First-principles data

At the RPBE level, an ordered alloy with Mg on 1 of 8 Al sites in AlN (P63mc) (wurtzite structure, neutral Al7MgN8 cell of symmetry P3m1) shows an average lattice parameter a referred to the host unit cell of 3.177 angstrom and an average lattice parameter c referred to the host unit cell of 5.105 angstrom.
At the RPBE level, an ordered alloy with In substituting for 1 of 16 Si atoms in Si (Fd-3m, #227) (Si15In (F-43m), uncharged cell) shows an average lattice parameter a referred to the host unit cell of 5.572 angstrom.
According to r2SCAN, an ordered alloy with Ti substituting for 1 of 16 Ge atoms in Ge (Fd-3m, #227) (Ge15Ti (F-43m), uncharged cell) has an average lattice parameter a referred to the host unit cell of 5.717 angstrom and a misfit volume per Ti solute atom with respect to the pure host of 7.1 Å³.
According to RPBE, an ordered alloy with Ga on 1 of 4 In sites in InP (F-43m) (neutral In3GaP4 cell of symmetry P-43m) has an average lattice parameter a referred to the host unit cell of 5.901 angstrom.
According to PBEsol, an ordered alloy with Al substituting for 1 of 8 Ga atoms in GaAs (F-43m, #216) (Ga7AlAs8 (F-43m), uncharged cell) has an average lattice parameter a referred to the host unit cell of 5.663 angstrom.
At the r2SCAN level, an ordered alloy with Sn substituting for 1 of 16 C atoms in C (Fd-3m, #227) (C15Sn (F-43m), uncharged cell) shows an average lattice parameter a referred to the host unit cell of 3.815 angstrom and a misfit volume per Sn solute atom with respect to the pure host of 20.9 Å³.
At the r2SCAN level, an ordered alloy with Al on 1 of 4 Ga sites in GaN (P63mc) (wurtzite structure, neutral Ga3AlN4 cell of symmetry P3m1, Al fills whole (0001) planes) shows an average lattice parameter a referred to the host unit cell of 3.166 angstrom, an average lattice parameter c referred to the host unit cell of 5.145 angstrom and a misfit volume per Al solute atom with respect to the pure host of -2.0 Å³.